Calculated properties

[DFT (r2SCAN)] wurtzite silicon carbide, -0.5% [0001] uniaxial strain: hole effective mass (harmonic mean over directions) = 0.768 m_0, strain energy Es = 0.479 meV/atom, uniaxial stress (tension positive) = -2.879 GPa; vs lab value: unstrained SiC (6H, P63mc): hole mass 1 m_e
[DFT (r2SCAN)] Hf3TiO8 in Pm-3m: hole effective mass (harmonic mean over directions) = 0.669 m_0
[DFT-PBEsol] Te2V2O9 in Fdd2 (remark: doubtful): hole effective mass (harmonic mean over directions) = 2.728 m_0
[DFT-PBEsol] GeSi7 in Cm, +1.2% biaxial strain in the (001) plane (remark: doubtful: the gap is so narrow that the bands may be inverted): hole effective mass (harmonic mean over directions) = 0.200 m_0
[DFT-PBEsol] MgZnGe2O6 in Cm (remark: doubtful): hole effective mass (harmonic mean over directions) = 1.905 m_0
[DFT-PBEsol] AgInSeS in I212121, same cell size and shape as AgGaSeS (remark: doubtful: the gap is so narrow that the bands may be inverted): hole effective mass (harmonic mean over directions) = 0.129 m_0
[WC] ilmenite-type magnesium metastannate in R-3, biaxially strained by -1.5% in the (0001) plane, cell otherwise fixed: hole effective mass (harmonic mean over directions) = 1.855 m_0, strain energy Es = 6.641 meV/atom, direction-averaged in-plane stress σip (positive for tension) = -6.363 GPa
[DFT (r2SCAN)] TiGeSiO6 in P2, uniaxially strained by -3.6% along [001], zero transverse strain: hole effective mass (harmonic mean over directions) = 2.376 m_0, uniaxial stress (tension positive) = -5.018 GPa
[DFT-PBE] In3Ga3Al2N8 in Cm, under biaxial strain of -1.5% in the (100) plane: hole effective mass (harmonic mean over directions) = 0.411 m_0, strain energy Es = 5.985 meV/atom, direction-averaged in-plane stress σip (positive for tension) = -5.033 GPa
[optB88-vdW] InAlO3 in R32, +2.25% [0001] uniaxial strain (remark: doubtful): hole effective mass (harmonic mean over directions) = 1.853 m_0
[vdW-DF] hafnium titanate (HfTiO4) in P-4m2 (remark: doubtful): hole effective mass (harmonic mean over directions) = 1.156 m_0
[PBE+D3(BJ)] BaSrF2Cl2 in Imma, uniaxially strained by +1% along [010], zero transverse strain: hole effective mass (harmonic mean over directions) = 1.504 m_0, strain energy Es = 0.509 meV/atom, uniaxial stress (tension positive) = 0.732 GPa